Simulation summary

When SnTe2 [Fd-3m, #227] is calculated with LDA, the ρ is 6.998 g/cm³, the ⟨dNN⟩ is 2.959 Å, the lattice parameter a is 11.24 Å and the average nearest-neighbor distance at the 3-coordinate Te site is 2.959 Å. When As3AlB2N6 [Amm2, #38] is calculated with PET-OMAD-S (machine-learned potential) (remark: doubtful: it includes the strain energy of another functional's geometry), the ΔEf is 0.11 eV atom⁻¹. We ran PBEsol on HfSi2GeO8 [P-1, #2] (at 12 GPa) and found that its me* is 0.56 m_e. We ran PET-OMat-S (machine-learned potential) on Ga3Al3P5Sb [P3m1] and found that its bulk elastic modulus is 69 GPa. When perovskite-type RbNbO3 [Amm2] (-4.5% biaxial strain in the (001) plane) is calculated with PBEsol (remark: without LO-TO splitting), the highest phonon wavenumber at q = 0 (without LO–TO splitting) is 665 cm-1. We ran GFN1-xTB (tight binding) on MoWS2Se2 [P-6m2, #187] (+1.5% biaxial strain in the (0001) plane) (remark: doubtful: it relaxed to a cell whose proportions differ from the given one's by over 8%) and found that its energy relative to the unstrained structure is 4.819 meV/atom and its half-trace of the in-plane stress tensor (compression negative) is 2.762 GPa. When AlB5N6 [P-62m, #189] (-1.5% uniaxial strain along [1-100]) is calculated with PBE+D3(BJ) (remark: doubtful), the me* is 1.02 m_e. When CuRh4Ta2Ti3 [P4mm, #99] is calculated with RPBE, the near-Fermi-level density of states (DOS, window half-width ≈ 0.2 eV) is 1.035 states/eV per atom.